{"compound": "sodium uranium oxide (Na2UO4)", "space_group": "Pbam", "method": "MS0", "remark": "doubtful: it includes the strain energy of another functional's geometry", "formation energy from the elements [eV atom⁻¹]": -2.73, "experiment": "formation enthalpy = -1897.7 kJ/mol (α, 298 K, recommended average of five determinations, solution calorimetry)"}
{"compound": "hafnium titanium chromium silicide (Hf3TiCr2Si4)", "space_group": "Amm2", "method": "DFT-PBEsol", "DOS near EF (about ±0.4 eV) [states/eV per atom]": 0.567, "frequency of the highest optical mode at Γ in the computed cell [cm-1]": 484.6}
{"compound": "zirconium palladium sulfide (Zr2PdS4)", "space_group": "I4_1/amd", "system": "substitutional Se on the S site (Se_S), 1 in 16", "method": "hybrid DFT (HSE06)", "theoretical E_gap (HOMO-LUMO) [eV]": 0.094}
{"compound": "intermetallic LaHfAu2Ga2", "space_group": "Amm2", "system": "neutral missing Au atom (V_Au), 24-atom cell, from the pure elements", "method": "hybrid DFT (HSE06)", "remark": "doubtful: it includes the strain energy of another functional's geometry", "E_form [eV]": 2.24}
{"compound": "Cd2Zn2S3Se", "space_group": "Amm2", "system": "neutral Zn vacancy, 32-atom cell", "method": "hybrid DFT (HSE06)", "theoretical maximum gap around the Fermi energy [eV]": 2.200, "theoretical E_gap (HOMO-LUMO) [eV]": 0.000}
{"compound": "intermetallic W2Co3Ni3", "space_group": "R32", "method": "DFT-PBEsol", "wavenumber of the lowest-lying optical phonon at the Brillouin zone centre (negative if imaginary) [cm-1]": 83.08}
{"compound": "praseodymium thallium molybdenum oxide (PrTlMo2O8)", "space_group": "P4/nnc", "system": "substitutional W on the Mo site (W_Mo), 1 in 4", "method": "DFT-PBEsol", "lattice constant a [Å]": 6.227, "lattice constant c [Å]": 9.573, "average distance from the impurity site to the 4 nearest atoms [Å]": 1.794, "ΔV_atom/V_atom [%]": 0.495}
{"compound": "barium magnesium bismuth hydride (BaMgBiH)", "space_group": "P3m1", "system": "(11-20)-oriented surface, 9.6 Å film", "method": "MS-PBEl", "theoretical VBM–CBM gap [eV]": 1.62}
{"compound": "BeCdSe2", "space_group": "Pmc21", "system": "(010) surface, 7.0 Å film", "method": "HSE12s", "theoretical minimum vertical band gap [eV]": 2.885}
{"compound": "calcium bismuth fluoride (Ca2BiF)", "space_group": "P2_1/c", "method": "DFT-PBEsol", "volume [Å^3/atom]": 25.7}
{"compound": "copper cobalt iridium sulfide (Cu2CoIrS4)", "space_group": "Pm", "method": "DFT (r2SCAN)", "mean Co–neighbor distance (6 nearest neighbors) [Å]": 2.286}
{"compound": "In2Al2NAs3", "space_group": "Amm2", "system": "neutral As-on-N antisite defect (As_N), 32-atom cell, from the pure elements", "method": "r2SCAN+SOC", "remark": "doubtful: it includes the strain energy of another functional's geometry", "E_form [eV]": -0.93}
{"compound": "sodium gold zirconium telluride (NaAu3ZrTe4)", "space_group": "P-43m", "method": "DD-PBE0", "theoretical maximum gap around the Fermi energy [eV]": 1.265, "theoretical E_gap (HOMO-LUMO) [eV]": 1.265}
{"compound": "intermetallic CoPt3Ni2Al6", "space_group": "C2/m", "system": "substitutional Cd on the Al site (Cd_Al) (next to 2 Co, 2 Ni and 4 Pt), 1 in 12", "method": "hybrid DFT (HSE06)", "remark": "not the ground state; doubtful: it includes the strain energy of another functional's geometry", "substitution energy E_sub [eV]": 1.51}
{"compound": "intermetallic InGa2", "space_group": "Fd-3m", "method": "HSE12s", "remark": "doubtful", "DOS near EF (about ±0.4 eV) [states/eV per atom]": 0.443}
{"compound": "Ta2C", "space_group": "P-31m", "system": "(10-10) surface, 12.4 Å film", "method": "DFT-PBEsol", "surface formation energy [J/m^2]": 3.66}
{"compound": "lithium cadmium gallium sulfide (LiCd2GaS4)", "space_group": "I-42m", "method": "DFT-PBEsol", "c33 [GPa]": 66.33, "c44 [GPa]": 28.79, "Hill-averaged Poisson ratio": 0.341, "longitudinal wave velocity of the polycrystalline aggregate [km/s]": 4.424, "transverse sound velocity vt of the polycrystalline aggregate [km/s]": 2.175, "Debye temperature (elastic) [K]": 258.1}
{"compound": "intermetallic MgPt4Ni2Pd2", "space_group": "Imm2", "method": "DFT-PBEsol", "volume [Å^3/atom]": 14.0}
{"compound": "intermetallic Nb4Ru8Li3In", "space_group": "Pm-3m", "method": "PET-MAD-S 1.6 (machine-learned potential)", "bulk modulus [GPa]": 184}
{"compound": "intermetallic Mg2Zn3Ga4", "space_group": "Fmmm", "system": "(110)-oriented surface, 6.6 Å film", "method": "DFT-PBEsol", "remark": "doubtful: the cells may differ in a second way, such as a distortion that only some of them made, so their differences needn't come from the stated change", "surface formation energy [J/m^2]": 0.83}
{"compound": "Ni3GeSe4", "space_group": "I-42m", "system": "(100)-oriented surface, 5.4 Å film", "method": "vdW-DF-cx", "vacuum work function [eV]": 4.92}
{"compound": "intermetallic V10Mo", "space_group": "C2/m", "system": "(100)-oriented surface, 15.9 Å film", "method": "r2SCAN-L", "vacuum work function [eV]": 3.63}
{"compound": "intermetallic PtIn2", "space_group": "Fm-3m", "system": "substitutional Cd on the Pt site (Cd_Pt), 1 in 8", "method": "DFT (r2SCAN)", "substitution energy E_sub [eV]": 1.97}
{"compound": "intermetallic Y5PtAu4", "space_group": "P4/mmm", "system": "(101)-oriented surface, 10.4 Å film", "method": "DFT (r2SCAN)", "theoretical VBM–CBM gap [eV]": 0.00}